We ran GGA-PBEsol on monoclinic Cd1 Cu2 O3 Se1 Si1 in Cm and found that its mean atomic volume is 13.7 A^3/atom.
We ran PET-OMAD-S (machine-learned potential) on rhombohedral Ge5 S1 Se2 Te2 in R3m and found that its mean atomic volume is 23.1 A^3/atom.
When tetragonal Rh5PtAu2Zn4 intermetallic in I4/mmm is calculated with r2SCAN meta-GGA, the mean atomic volume is 14.2 A^3/atom.
We ran r2SCAN-L on tetragonal TiZr2Si2 (titanium zirconium silicide) in P4/mbm and found that its mean atomic volume is 17.6 A^3/atom.
When orthorhombic Nb2MoAl9 intermetallic in Fmmm is calculated with PET-OMat-S (machine-learned potential), the mean atomic volume is 15.7 A^3/atom.
We ran optPBE-vdW on rhombohedral N1 Ta1 Te1 in R-3m and found that its mean atomic volume is 19.5 A^3/atom.
We ran r2SCAN meta-GGA on tetragonal W3Mo5 intermetallic in P4/mmm and found that its mean atomic volume is 15.7 A^3/atom.
We ran r2SCAN meta-GGA on orthorhombic C2 Ge3 Si3 in Pmm2 and found that its mean atomic volume is 15.8 A^3/atom.
We ran HSE06 hybrid DFT on double perovskite Cs2NaYI6 in Fm-3m and found that its mean atomic volume is 46.8 A^3/atom.
When hexagonal KVI3 (potassium vanadium iodide) in P63/mmc is calculated with GGA-PBEsol (remark: not the ground state), the mean atomic volume is 35.9 A^3/atom.
When tetragonal Au4Si (gold silicide) in I-42m is calculated with HSE06 hybrid DFT, the mean atomic volume is 18.0 A^3/atom.
When Sc4InN5 in Immm is calculated with r2SCAN meta-GGA, the mean atomic volume is 11.7 A^3/atom.
We ran HSE06 hybrid DFT on tetragonal Pt6GaGe (platinum gallium germanide) in I-42m and found that its mean atomic volume is 15.0 A^3/atom.
We ran MACE-MPA-0 (machine-learned potential) on monoclinic Rb2TlInBr4 (rubidium thallium indium bromide) in P2/m and found that its mean atomic volume is 40.7 A^3/atom.
We ran GGA-PBEsol on cubic SrCaAgP (strontium calcium silver phosphide) in F-43m and found that its mean atomic volume is 24.0 A^3/atom.
When CaV2O6 in C2/m is calculated with GGA-PBEsol, the mean atomic volume is 14.9 A^3/atom.